{"compound": "Ni₂AgGe", "space_group": "Fm3̄m", "method": "DFT (r2SCAN)", "heat of formation [eV atom⁻¹]": 0.0}